First-principles data

When CdZn3Se2Te2 (space group Pm) ((010) plane strained biaxially by -3.6%, remaining dimensions unchanged) is calculated with HSE06, the calculated band gap is 1.6 eV.